DFT results

PBEsol run on C3 Mo1 Nb1 Ta4 in P3m1 finished: enthalpy of formation = -0.57 eV atom⁻¹
r²SCAN run on Ag1 Cu1 S1 Se3 Si1 Sr1 in P1 finished: enthalpy of formation = -0.91 eV atom⁻¹
SevenNet-l3i5 (machine-learned potential) run on Gd1 O1 Sn1 in C2/m finished: enthalpy of formation = -2.06 eV atom⁻¹
mBEEF run on Si1 Ta1 Ti1 in I4/mmm finished: enthalpy of formation = -0.49 eV atom⁻¹
PBEsol run on Pb7 Se2 Te5 in C2/m finished: enthalpy of formation = -0.41 eV atom⁻¹
optB88-vdW run on Cu2 La1 Ni3 in P6/mmm (remark: doubtful: it includes the strain energy of another functional's geometry) finished: enthalpy of formation = -0.27 eV atom⁻¹; vs experimental value: formation enthalpy -128.3 kJ/mol, or -0.2216 eV/atom (298 K)
r²SCAN run on Ga1 Sb1 Sr1 in P3m1 finished: enthalpy of formation = -0.75 eV atom⁻¹
PBEsol run on In7As2Bi5 in R3m finished: enthalpy of formation = 0.02 eV atom⁻¹
r²SCAN-L run on Ni1 P1 Sc2 in Amm2 finished: enthalpy of formation = -1.05 eV atom⁻¹
optB88-vdW run on Mg2 N2 Zn1 in C2/m finished: enthalpy of formation = -0.79 eV atom⁻¹
HSE06 run on Ni6 Sn1 W1 in P4/mmm finished: enthalpy of formation = -0.01 eV atom⁻¹
r²SCAN run on Cs1 H4 Tl1 Zn1 in I4mm finished: enthalpy of formation = 0.01 eV atom⁻¹
PET-OMat-S (machine-learned potential) run on Ge1 Hg1 Na2 S1 Se3 in Cm finished: enthalpy of formation = -0.60 eV atom⁻¹
r²SCAN+D3(BJ) run on Cd1 Ga4 P4 Se1 in R3m finished: enthalpy of formation = -0.52 eV atom⁻¹
HSE06 run on TiRh4Al3 in I4/mmm finished: enthalpy of formation = -1.29 eV atom⁻¹
r²SCAN+D3(BJ) run on MgHgSi2As4 in I-4 finished: enthalpy of formation = -0.23 eV atom⁻¹
r²SCAN run on V3Ge2Sn in Imm2 (remark: doubtful) finished: enthalpy of formation = 0.16 eV atom⁻¹
MS2 run on niobium monoselenide in P-6m2 finished: enthalpy of formation = -0.62 eV atom⁻¹
PET-OMat-S (machine-learned potential) run on sodium phosphide in P6/mmm finished: enthalpy of formation = -0.30 eV atom⁻¹; vs experimental value: Na3P (Na3As type, P63/mmc): formation enthalpy -32 kcal/mol
PBEsol run on NiCuIn4 in I422 finished: enthalpy of formation = -0.08 eV atom⁻¹
RPA@r²SCAN run on C1 Li1 N1 O1 in Cmcm finished: enthalpy of formation = -0.27 eV atom⁻¹
optPBE-vdW run on LaZnPb in P63mc finished: enthalpy of formation = -0.44 eV atom⁻¹
PET-MAD-S 1.6+D3(BJ) (machine-learned potential) run on Ca2SeF2 in I4/mmm finished: enthalpy of formation = -3.48 eV atom⁻¹
PET-OMAD-S (machine-learned potential) run on K4 Li4 S3 Se1 in I4mm finished: enthalpy of formation = -1.25 eV atom⁻¹